We ran r2SCAN on TiPt5 [Cmmm] and found that its Bader partial charge averaged over Ti sites is 1.71 e and its Bader partial charge averaged over Pt sites is -0.34 e. We ran r2SCAN on Ba2MgSbO6 [#225] and found that its Bader partial charge averaged over Ba sites is 1.59 e, its Bader partial charge averaged over Mg sites is 1.77 e, its Bader partial charge averaged over Sb sites is 3.04 e and its Bader partial charge averaged over O sites is -1.33 e. When PrCo4B [#191] is calculated with r2SCAN, the Bader partial charge averaged over Pr sites is 1.43 e, the Bader partial charge averaged over Co sites is -0.22 e and the Bader partial charge averaged over B sites is -0.54 e. When NaCaSiO3(OH) [P21] is calculated with r2SCAN, the Bader partial charge averaged over Na sites is 0.88 e, the Bader partial charge averaged over Ca sites is 1.63 e, the Bader partial charge averaged over H sites is 0.63 e, the Bader partial charge averaged over Si sites is 3.30 e and the Bader partial charge averaged over O sites is -1.61 e. We ran r2SCAN on Co4Ga3Sn [#166] and found that its Bader partial charge averaged over Co sites is -0.32 e, its Bader partial charge averaged over Ga sites is 0.32 e and its Bader partial charge averaged over Sn sites is 0.34 e. When Cs2La4Cu4S9 [#12] is calculated with r2SCAN+rVV10, the Bader partial charge averaged over Cs sites is 0.80 e, the Bader partial charge averaged over La sites is 1.86 e, the Bader partial charge averaged over Cu sites is 0.44 e and the Bader partial charge averaged over S sites is -1.20 e. We ran r2SCAN on Bi5Sb2O12 [#12] and found that its Bader partial charge averaged over Bi sites is 1.92 e, its Bader partial charge averaged over Sb sites is 2.83 e and its Bader partial charge averaged over O sites is -1.27 e. We ran r2SCAN on Hf2Rh2Au [#127] and found that its Bader partial charge averaged over Hf sites is 1.73 e, its Bader partial charge averaged over Rh sites is -1.34 e and its Bader partial charge averaged over Au sites is -0.78 e. We ran r2SCAN+U on NaSrCrO4 [#11] and found that its Bader partial charge averaged over Na sites is 0.89 e, its Bader partial charge averaged over Sr sites is 1.65 e, its Bader partial charge averaged over Cr sites is 2.05 e and its Bader partial charge averaged over O sites is -1.15 e. When Cu6InO8 [Fm-3m] is calculated with r2SCAN, the Bader partial charge averaged over Cu sites is 1.13 e, the Bader partial charge averaged over In sites is 2.00 e and the Bader partial charge averaged over O sites is -1.09 e. When MnNi9Sb2 [#123] is calculated with r2SCAN, the Bader partial charge averaged over Mn sites is 0.70 e, the Bader partial charge averaged over Ni sites is -0.15 e and the Bader partial charge averaged over Sb sites is 0.32 e. We ran r2SCAN+U on perovskite SrUO3 and found that its Bader partial charge averaged over Sr sites is 1.60 e, its Bader partial charge averaged over U sites is 2.53 e and its Bader partial charge averaged over O sites is -1.38 e. When C12H10Cl2N6O8 [P-1] is calculated with r2SCAN+rVV10, the Bader partial charge averaged over C sites is 0.38 e, the Bader partial charge averaged over H sites is 0.23 e, the Bader partial charge averaged over O sites is -1.05 e, the Bader partial charge averaged over N sites is -0.83 e and the Bader partial charge averaged over Cl sites is 3.31 e. We ran r2SCAN on HfPd12Al3 [#123] and found that its Bader partial charge averaged over Hf sites is 1.86 e, its Bader partial charge averaged over Pd sites is -0.58 e and its Bader partial charge averaged over Al sites is 1.70 e. When Rb3Ag2PdF9 [#164] is calculated with r2SCAN, the Bader partial charge averaged over Rb sites is 0.91 e, the Bader partial charge averaged over Ag sites is 1.06 e, the Bader partial charge averaged over Pd sites is 1.52 e and the Bader partial charge averaged over F sites is -0.71 e. We ran r2SCAN on YCo3 [#166] and found that its Bader partial charge averaged over Y sites is 1.55 e and its Bader partial charge averaged over Co sites is -0.52 e. When Ti2Ni3Al [#65] is calculated with r2SCAN, the Bader partial charge averaged over Ti sites is 1.40 e, the Bader partial charge averaged over Ni sites is -1.37 e and the Bader partial charge averaged over Al sites is 1.31 e. When Y2PtGe2 [#12] is calculated with r2SCAN, the Bader partial charge averaged over Y sites is 1.67 e, the Bader partial charge averaged over Pt sites is -1.58 e and the Bader partial charge averaged over Ge sites is -0.88 e. We ran r2SCAN on TaRu3 [#44] and found that its Bader partial charge averaged over Ta sites is 1.21 e and its Bader partial charge averaged over Ru sites is -0.40 e. We ran r2SCAN on Ca3(SO4)3·2H2O [#5] and found that its Bader partial charge averaged over Ca sites is 1.70 e, its Bader partial charge averaged over H sites is 0.61 e, its Bader partial charge averaged over S sites is 4.09 e and its Bader partial charge averaged over O sites is -1.42 e. When Sr3In2Sn4 [C2/m] is calculated with r2SCAN, the Bader partial charge averaged over Sr sites is 1.37 e, the Bader partial charge averaged over In sites is -0.13 e and the Bader partial charge averaged over Sn sites is -0.96 e. We ran r2SCAN on Y6PdAu5 [#65] and found that its Bader partial charge averaged over Y sites is 1.72 e, its Bader partial charge averaged over Pd sites is -1.60 e and its Bader partial charge averaged over Au sites is -1.74 e. We ran r2SCAN on delta-Cu7In3 and found that its Bader partial charge averaged over Cu sites is -0.15 e and its Bader partial charge averaged over In sites is 0.35 e. When C24H12B2N4O4 [#2] is calculated with r2SCAN+rVV10, the Bader partial charge averaged over C sites is 0.26 e, the Bader partial charge averaged over H sites is 0.09 e, the Bader partial charge averaged over B sites is 1.54 e, the Bader partial charge averaged over O sites is -1.36 e and the Bader partial charge averaged over N sites is -1.23 e.